{"formula": "IrRuY2Zn", "sg": "Imm2", "xc": "r2SCAN meta-GGA", "colour CIELAB (L*)": 75, "colour CIELAB (a*)": 4, "colour CIELAB (b*)": 1, "colour CIELAB (C*)": 4}
{"formula": "AcO6PuRb2", "sg": "Fm-3m", "xc": "r2SCAN meta-GGA", "volume [Å³/atom]": 17.9}